With r2SCAN, we obtain for ε-diiron nitride a spin polarisation P of the electric current of -23 %, a ħω_p (minimum over directions) of 2.52 eV, a plasma frequency maximized over polarization directions of 2.99 eV, a bulk resistivity times mean free path, ρ0λ of 18.0 10⁻¹⁶ Ω m², a ρ0λ along the optimal transport axis of 15.2 10⁻¹⁶ Ω m² and a worst-axis ρλ product of 19.9 10⁻¹⁶ Ω m².